DFT results

According to r²SCAN, a neutral platinum-on-niobium antisite defect (Pt_{Nb}) (site 2 of 2) in a sheet of PtSnNb2S8 (36-atom host supercell) has a vertical distance between the top and bottom atoms of 3.293 angstrom, a mean radial displacement of the defect's first coordination shell (positive outward) of -0.073 angstrom and a maximum atomic displacement in the host lattice of 0.210 angstrom.
According to HSE06, a phosphorus-for-silicon substitution (P_{Si}) in a sheet of SiC (P doping level: 4.17%) has a vertical distance between the top and bottom atoms of 0.000 angstrom, an average bond length at the dopant site (3 nearest neighbors) of 1.730 angstrom and a per-atom area change ΔA/A_0 of -0.261 %.
According to HSE06+D3, a two-dimensional (2D) nanosheet of YHBrI (space group P-3m1, trigonal) (N = 2 layers) has a vertical distance between the top and bottom atoms of 11.75 angstrom and an average layer spacing d_avg of 7.867 angstrom.
According to PBEsol, a neutral Se vacancy (next to 3 In and 3 Sb) in a sheet of InSbSe3 (20-atom cell) has a vertical distance between the top and bottom atoms of 6.899 angstrom, a mean radial displacement of the defect's first coordination shell (positive outward) of -0.063 angstrom and a maximum atomic displacement in the host lattice of 0.570 angstrom.
At the r²SCAN level, a neutral silver vacancy defect (Vac_{Ag}) in a sheet of AgBrCl (36-atom host supercell) shows a vertical distance between the top and bottom atoms of 3.359 angstrom, a mean radial displacement of the defect's first coordination shell (positive outward) of 0.033 angstrom and a maximum atomic displacement in the host lattice of 0.162 angstrom.
According to HSE06, a neutral sulfur vacancy defect (Vac_{S}) (site 4 of 5) in a sheet of W3Mo2S10 (30-atom host supercell) has a vertical distance between the top and bottom atoms of 3.254 angstrom, a mean radial displacement of the defect's first coordination shell (positive outward) of -0.003 angstrom and a maximum atomic displacement in the host lattice of 0.118 angstrom.
According to PBEsol, a thin (100)-oriented layer of Ba2OHI (~12 Å thick, indexed on the ordered crystal's axes, outermost Ba replaced by Ca) has a vertical distance between the top and bottom atoms of 9.856 angstrom and a distance from a substituent to the closest unsubstituted atom of the slab of 2.159 angstrom.
According to r²SCAN, a neutral selenium vacancy defect (Vac_{Se}) in a sheet of ZrTiSe2Te2 (36-atom host supercell) has a vertical distance between the top and bottom atoms of 3.593 angstrom, a mean radial displacement of the defect's first coordination shell (positive outward) of 0.416 angstrom and a maximum atomic displacement in the host lattice of 0.451 angstrom.
According to HSE06, a neutral oxygen vacancy defect (Vac_{O}) (site 1 of 3) in a sheet of As2O3 (20-atom host supercell) has a vertical distance between the top and bottom atoms of 2.185 angstrom, a mean radial displacement of the defect's first coordination shell (positive outward) of -0.298 angstrom and a maximum atomic displacement in the host lattice of 1.677 angstrom.
At the r2SCAN+rVV10 level, a sheet of NiC4N2H8O4 (space group C2/m) (1 layer) shows a vertical distance between the top and bottom atoms of 2.688 angstrom, an a-axis lattice constant of 5.338 angstrom and a unit-cell parameter b of 7.598 angstrom.
At the HSE06 level, a tellurium-for-sulfur substitution (Te_{S}) (next to 1 Sb) in a sheet of SbS2 (sublattice concentration 1/20) shows a vertical distance between the top and bottom atoms of 2.823 angstrom and a mean separation between the doped site and its nearest neighbour (NN) of 2.748 angstrom.
According to r²SCAN, a neutral selenium vacancy defect (Vac_{Se}) (site 2 of 4) in a sheet of Hf3TiSe8 (36-atom host supercell) has a vertical distance between the top and bottom atoms of 3.289 angstrom, a mean radial displacement of the defect's first coordination shell (positive outward) of 0.412 angstrom and a maximum atomic displacement in the host lattice of 0.432 angstrom.
According to r²SCAN, a phosphorus-for-selenium substitution (P_{Se}) (site 3 of 4) in a sheet of VPtSe4 (P doping level: 12.5%) has a vertical distance between the top and bottom atoms of 3.399 angstrom, an average bond length at the dopant site (3 nearest neighbors) of 2.385 angstrom and a per-atom area change ΔA/A_0 of -1.724 %.
According to HSE06, a neutral bromine-on-chlorine antisite defect (Br_{Cl}) in a sheet of ZrBrCl (36-atom host supercell) has a vertical distance between the top and bottom atoms of 3.734 angstrom, a mean radial displacement of the defect's first coordination shell (positive outward) of -0.002 angstrom and a maximum atomic displacement in the host lattice of 0.035 angstrom.
At the HSE06 level, a neutral silicon vacancy defect (Vac_{Si}) (next to 4 Si) in a sheet of Si2Se (24-atom host supercell) shows a vertical distance between the top and bottom atoms of 6.994 angstrom, a mean radial displacement of the defect's first coordination shell (positive outward) of -0.177 angstrom and a maximum atomic displacement in the host lattice of 0.518 angstrom.
At the r²SCAN level, a scandium-for-zirconium substitution (Sc_{Zr}) (site 1 of 2) in a sheet of Zr4SnSe10 (Sc doping level: 6.25%) shows a vertical distance between the top and bottom atoms of 3.483 angstrom, an average bond length at the dopant site (6 nearest neighbors) of 2.717 angstrom and a per-atom area change ΔA/A_0 of -0.452 %.
According to HSE06, a tellurium-for-sulfur substitution (Te_{S}) (next to 2 Sn and 1 Ti) in a sheet of TiSn3S2Se6 (Te doping level: 25%) has a vertical distance between the top and bottom atoms of 3.430 angstrom, an average bond length at the dopant site (3 nearest neighbors) of 2.843 angstrom and a per-atom area change ΔA/A_0 of 1.658 %.
According to r²SCAN, a neutral carbon vacancy defect (Vac_{C}) in a sheet of CBiO3 (40-atom host supercell) has a vertical distance between the top and bottom atoms of 3.296 angstrom, a mean radial displacement of the defect's first coordination shell (positive outward) of 0.105 angstrom and a maximum atomic displacement in the host lattice of 0.376 angstrom.
At the HSE06 level, a neutral selenium-on-tellurium antisite defect (Se_{Te}) (3-fold site) in a sheet of Te2Se (48-atom host supercell) shows a vertical distance between the top and bottom atoms of 3.460 angstrom, a mean radial displacement of the defect's first coordination shell (positive outward) of -0.009 angstrom and a maximum atomic displacement in the host lattice of 0.068 angstrom.
According to HSE06, a neutral palladium-on-chlorine antisite defect (Pd_{Cl}) in a sheet of PdCl2 (36-atom host supercell) has a vertical distance between the top and bottom atoms of 2.872 angstrom, a mean radial displacement of the defect's first coordination shell (positive outward) of 0.122 angstrom and a maximum atomic displacement in the host lattice of 0.336 angstrom.
According to HSE06, a neutral lanthanum vacancy defect (Vac_{La}) in a sheet of LaHI2 (64-atom host supercell) has a vertical distance between the top and bottom atoms of 4.389 angstrom, a mean radial displacement of the defect's first coordination shell (positive outward) of -0.316 angstrom and a maximum atomic displacement in the host lattice of 0.316 angstrom.
At the PBEsol level, a neutral magnesium-on-selenium antisite defect (Mg_{Se}) in a sheet of CaMgP2Se6 (30-atom host supercell) shows a vertical distance between the top and bottom atoms of 4.332 angstrom and a maximum atomic displacement in the host lattice of 0.759 angstrom.
According to r²SCAN, Sb substituting for Te in a sheet of HfZrS2Te2 (12.5% Sb) has a vertical distance between the top and bottom atoms of 3.862 angstrom, an average bond length at the dopant site (3 nearest neighbors) of 2.896 angstrom and a per-atom area change ΔA/A_0 of -0.928 %.
According to HSE06, a neutral platinum vacancy defect (Vac_{Pt}) (next to 5 S and 1 Te) in a sheet of Pt3TeS5 (27-atom host supercell) has a vertical distance between the top and bottom atoms of 2.959 angstrom, a mean radial displacement of the defect's first coordination shell (positive outward) of -0.285 angstrom and a maximum atomic displacement in the host lattice of 2.205 angstrom.